First-principles data

- monoclinic CsKAgP [#11]: HSE06 calculated band gap 1.7 eV
- rhombohedral SrCa2V2O8 [#166]: HSE06 calculated band gap 5.1 eV
- trigonal K3Fe2Cl9 [#164]: HSE06 calculated band gap 3.0 eV
- orthorhombic TbTe3 (terbium tritelluride) [#63]: HSE06 (remark: 4f levels left out) calculated band gap 0.0 eV